Computed values

[r2SCAN] TiZr2N3 (space group Immm), (010) slab: surface energy = 1.50 J/m2